First-principles data

r2SCAN meta-GGA predicts that a neutral Rh vacancy in Ni2Rh4Sn2B (I4/mmm) (Rh-rich) has an unrelaxed defect formation energy of 1.51 eV and a variation of the total magnetic moment of -0.9 μ_B.
r2SCAN with HSE06 band edges predicts that V_Se in wurtzite beryllium selenide (P6_3mc) (remark: further charges may be stable) has a no-phonon line energy for electron trapping by the defect in charge state +1 of 2.41 eV, a Franck–Condon relaxation energy on electron trapping by the +1 charge state of 0.82 eV, an average phonon energy for electron capture in charge state +1 of 31 meV, a lower bound on the electron–phonon coupling strength (Huang–Rhys S) for electron capture at defect charge +1 of 26.1, a classical electron capture barrier for charge state +1 of 0.77 eV and a luminescence peak if a centre of charge +1 captures an electron radiatively of 1.59 eV.
r2SCAN+rVV10 predicts that Mg4TeSe2S (001) (P-4m2) (half a layer of Te termination above Mg) has a surface energy γ of 0.93 J/m^2.
r2SCAN meta-GGA predicts that the (013) surface plane of manganese aluminum germanide (MnAlGe) (Pnma) (MnAlGe termination above MnAlGe) has an azimuthally averaged tensile surface stress of 1.7 N/m.
r2SCAN+U+rVV10 predicts that FeScO2Br2 (Pmm2) has a hull distance of 30 meV/atom and a density of 4.24 g/cm³.
r2SCAN with HSE06 band edges gives V_F in strontium magnesium fluoride (SrMgF4) (Cmc2_1) (site 4a at 0 0.47 0.39) a number of singly occupied orbitals in the +1 charge state of 0.00, a number of singly occupied orbitals in the 0 charge state of 1 and a number of singly occupied orbitals in the -1 charge state of 0.00.
r2SCAN+rVV10 gives Ag2AsPSe4 (1-10) (P1) (Se termination above P, Se and Ag, from the bulk band edges) a conduction band minimum below the vacuum level of 4.74 eV.
DD-RSH-CAM predicts that Li_Zn in ZnSiAsP (I2_12_12_1) has an acceptor level (0/−1) above E_v of 0.04 eV and an acceptor level (0/−1) below E_c of 1.81 eV.
r2SCAN meta-GGA gives the (010) surface plane of yttrium orthoaluminate (YAlO3) (Cmcm) (2 Al termination above 2 O) a calculated surface band gap of 4.30 eV.
r2SCAN with HSE06 band edges predicts that H_i in Sr9Cu2Zn4O14 (C2/m) (in the growth that favours it most) has a defect formation energy at mid-gap of 0.83 eV.
r2SCAN+rVV10 with HSE06 band edges gives F on O's site in SbOF3 (P-1) (site 2i at 0.03 0.77 0.68) a transition level (+1/−1) above E_v of 3.50 eV and a transition level (+1/−1) below E_c of 1.39 eV.
r2SCAN meta-GGA predicts that a randomly substituted solid solution of Pt2Si1.5Sn1.5 (P6_3/mmc) has a formation enthalpy of -0.47 eV/atom.